Sr8RhCu2 (C2/m) by r2SCAN+rVV10 -> smallest copper–copper separation d_min 2.42 Å, first-neighbor distance r(Sr–Rh) 2.88 Å, first-neighbor distance r(Sr–Cu) 3.11 Å
Pd4Au3 (C2/m) by r²SCAN -> smallest palladium–palladium separation d_min 2.65 Å, smallest gold–gold separation d_min 2.73 Å